1. O_i in amorphous InGaZnO$_{4}$ with a low mass density of 4.75 g/cm³, relative to (1/2)O$_{2}$ with E$_{F}$ at the CB minimum, site whose relaxed q = 0 state is a peroxy group, bonds in Å: first O to Zn 1.92 and In 2.20, second O to In 2.14 and 2.31: HISS (remark: a learned potential made the glass; not checked against measurements, and a related check on crystals missed; one site in one model; includes a lasting rearrangement of the glass) defect formation energy E^f[X^q] for q = 0 0.63 eV
2. CaAgBi (P63/mmc), r2SCAN structure: hybrid DFT (HSE06) (remark: without dispersion, so weakly bound layers or chains may lie too far apart; its Fermi surface is small, so slight doping could change this greatly) ⟨v$_{F}$⟩ 3.56 ×10⁵ m/s
3. amorphous In-Ga-Zn oxide (In:Ga:Zn = 5:1:6), In atom (bonded to 5 O; 3.07 Å from the defect) at interstitial H (charge -1; as a hydroxyl; nearest metals Zn at 2.4 Å, In at 2.6 Å, In at 2.8 Å, In at 2.9 Å and In at 3.1 Å): DFT (r2SCAN) (remark: such values missed their lab check, which had only other elements; a learned potential made the glass; metals trap two of the electrons, and in HSE06 such forms are almost never as stable as charge +1; includes a lasting rearrangement of the glass; the sign means little, as η is near 1) indium-115 quadrupolar coupling C_Q -216 MHz, EFG asymmetry parameter η 0.98
4. unsupported 3-cation-layer (001) slab cleaved from ferroelectric o-Hf$_{0.5}$Zr$_{0.5}$O$_{2}$ (Pca21), polar axis along c, alternating Hf and Zr planes, clean surfaces: r²SCAN+rVV10 (remark: not checked against measurements; it may have no barrier to the lower form; only metastable) mean cation q$_{Bader}$ (cation layer 1 from the +P face) 2.58 e, mean cation q$_{Bader}$ (cation layer 2 from the +P face) 2.66 e, mean cation q$_{Bader}$ (cation layer 3 from the +P face) 2.60 e
5. the gas-phase reaction WCl5(SMe2) → WCl5 + Me2S: a collision-limit estimate on r²SCAN-D4//PBE0-D3(BJ) (remark: not checked against measurements; spin-orbit coupling is treated only roughly) log10 of an upper bound on the high-pressure rate constant in s⁻¹ at 200 °C 8.3, log10 of an upper bound on the high-pressure rate constant in s⁻¹ at 300 °C 10.0, log10 of an upper bound on the high-pressure rate constant in s⁻¹ at 400 °C 11.2
6. gas-phase ion-pair formation e⁻ + InMe(AsH3) → In(AsH3)⁺ + CH3⁻ + e⁻: B2GP-PLYP-D3(BJ)//ωB97X-D3(BJ) (remark: not checked against measurements) thermodynamic threshold energy at 0 K 7.45 eV
7. gas-phase reaction Sb(OEt)3 + HF → SbF(OEt)2 + EtOH: transition-state theory on CCSD(T)//PBE0-D3(BJ) (remark: not checked against measurements; the reactants first form a complex; the barrier from the reactants' complex may be much higher) log10 of the reaction frequency per molecule (s⁻¹) in 100 Pa of co-reactant at 200 °C 2.6, log10 of the reaction frequency per molecule (s⁻¹) in 100 Pa of co-reactant at 300 °C 2.5, log10 of the reaction frequency per molecule (s⁻¹) in 100 Pa of co-reactant at 400 °C 2.4
8. bromine–iodine neutral-atom pair in isolation, lowest electronic state found, relative to the separated-atom limit: scalar-relativistic MP2 (remark: not checked against measurements) interaction energy at a separation of 2.2 Å -1.574 eV, interaction energy at a separation of 2.4 Å -2.201 eV
9. aqueous oxidation of the Si-Si bond of Si(SiH3)(OH)2-SiH3 (a cluster model of silicon) by H2O2 with H3O⁺, 3 more explicit waters, c(etchant) = 1 mol/L, etchant preassembled, oxidation in multiple steps: r²SCAN-D4/SMD//B3LYP-D4 (remark: this method missed its lab check; in ωB97M-V/SMD it lies below a neighboring minimum, so is no barrier from that side) Gibbs free energy of the first transition state (Si-O bond formation and H transfer) relative to the separated reactants at 25 °C 36.2 kJ/mol
10. the aqueous cleavage of the Ge-Ge bond of GeH2(GeH3)-GeH3 (a cluster model of germanium) by HF2⁻ with NH4⁺, 3 further explicit waters, etchant at 1 mol/L, its parts already together, direct path with no adduct: r²SCAN-D4/SMD//B3LYP-D4 (remark: this method missed its lab check; in ωB97M-V/SMD it lies below a neighboring minimum, so is no barrier from that side) free energy of the H-transfer transition state TS3 relative to the isolated reactants at 25 °C 141.6 kJ/mol
11. Nb$_{3}$Be$_{2}$ (P4/mbm, no. 127), r²SCAN geometry: LAK + Boltzmann transport with a constant relaxation time (remark: the same calculation in r2SCAN missed its lab check on Hall coefficients for a constant mean free path) normal Hall coefficient at 295 K (low field along a, negative for n-type conduction) 1.10 ×10⁻¹⁰ m³/C, weak-field ordinary Hall constant at 295 K for a c-axis field (positive if hole-like) 2.45 ×10⁻¹⁰ m³/C, directionally averaged low-field Hall coefficient R$_{0}$ at T = 295 K 1.55 ×10⁻¹⁰ m³/C
12. gas-phase reaction NH2CH2CH2NH2 → CH2CHNH2 + NH3: optB88-vdW//PBE0-D3(BJ) (remark: not checked against measurements) reaction enthalpy at 298 K 20.6 kJ/mol
13. bare Ru(0001), ordered monolayer of the phosphonic acid C10H6F17O3P (R-PO(OH)2 → RPO3* + H2, R = 1H,1H,2H,2H-perfluorodecyl): r²SCAN+rVV10 on rev-vdW-DF2 geometries (remark: this kind of calculation missed its lab check) most favourable monolayer density in terms of energy per molecule (of 2.27, 2.65 and 3.17) 3.17 molecules/nm²
14. monoclinic HfO$_{2}$, migration of the arsenic interstitial, path: the lowest for long-range travel within one plane, charge -1: DFT (r2SCAN) (remark: a rival form or path lies close; it may have changed its form; not checked against measurements) activation energy for migration under -2% biaxial strain in the (001) plane 1.903 eV
15. an adlayer of CH3O on Si-terminated MnP-type RhSi(011) (axes b < a < c), 1.58 nm² cell: optB88-vdW//rev-vdW-DF2 (remark: not checked against measurements; the surface itself rearranges) adlayer energy of formation normalized per adsorbate, 6.3 adsorbates per nm², reference gases CH$_{4}$, H$_{2}$O and H$_{2}$ -0.15 eV, adlayer energy of formation normalized per adsorbate, 7.6 adsorbates per nm², reference gases CH$_{4}$, H$_{2}$O and H$_{2}$ 0.00 eV, adlayer energy of formation normalized per adsorbate, 8.8 adsorbates per nm², reference gases CH$_{4}$, H$_{2}$O and H$_{2}$ 0.14 eV, adlayer energy of formation normalized per adsorbate, 10.1 adsorbates per nm², reference gases CH$_{4}$, H$_{2}$O and H$_{2}$ 0.31 eV
16. Co(0001) (clean surface), reaction Ru(tmm)(CO)3 → C7H5O3Ru* + H* (by C-H scission; Ru(tmm)(CO)3 = tricarbonyl(trimethylenemethane)ruthenium) at a full inhibitor layer of butanethiol (bound by BuSH → C4H9S* + ½ H2; 6.1 per nm²), less one molecule per cell,, 1.47 nm² surface unit cell: rev-vdW-DF2//r²SCAN+rVV10 (remark: not checked against measurements) reaction energy from the separated reactants to the adsorbed products 1.09 eV